PBEsol+D3 gives a neutral vacant oxygen site (site 2 of 4) in monoclinic SnGeSi2O8 in C2 (pure-element reservoirs, 24-atom supercell) (remark: doubtful: it includes the strain energy of another functional's geometry) a formation energy of 3.82 eV.